Ag2PdPt5 (#71), +1.6% uniaxial strain along [001], other dimensions held by rMS-RPBEl -> density of states N(E) averaged over approximately EF ± 0.2 eV 0.944 states/eV per atom, strain energy Es 3.454 meV per atom, σ_uniaxial (tensile > 0) 4.371 GPa
Nb5Si (Cmmm), on the lattice of Nb5Ga by DFT (PBEsol) -> density of states N(E) averaged over approximately EF ± 0.2 eV 0.915 states/eV per atom